Calculated properties

We ran ωB97X-D3(BJ) on gaseous [Al(NMe2)3]2 (name: tris(dimethylamido)aluminium dimer) and found that its minimum Hirshfeld charge on a single Al atom is 0.48 e, its maximum Al partial atomic charge (Hirshfeld) is 0.49 e, its least positive Hirshfeld partial charge on a dimethylamido (NMe2) ligand is -0.25 e and its highest Hirshfeld charge on an NMe2 ligand is -0.01 e.
When gaseous [(Al(NMe2)3)2]⁺ (doublet, rearranged, cation of: tris(dimethylamido)aluminium dimer) is calculated with ωB97X-D3(BJ), the minimum Hirshfeld charge on a single Al atom is 0.50 e, the maximum Al partial atomic charge (Hirshfeld) is 0.52 e, the lowest Hirshfeld spin population (Nα − Nβ) on one Al atom is 0.00 and the highest aluminum atomic spin population (Hirshfeld) is 0.03.
We ran ωB97X-D3(BJ) on gaseous [(AlF3)2]⁻ (doublet, rearranged, anion of: aluminium trifluoride dimer) and found that its minimum Hirshfeld charge on a single Al atom is 0.37 e, its maximum Al partial atomic charge (Hirshfeld) is 0.62 e, its minimum Hirshfeld charge on a single F atom is -0.36 e, its maximum F partial atomic charge (Hirshfeld) is -0.20 e, its lowest Hirshfeld spin population (Nα − Nβ) on one Al atom is 0.03 and its highest aluminum atomic spin population (Hirshfeld) is 0.82.